Simulation summary

compound  symmetry  method  formation energy from the elements [eV per atom]
orthorhombic KH2I  Pmmn  r2SCAN meta-GGA  -0.88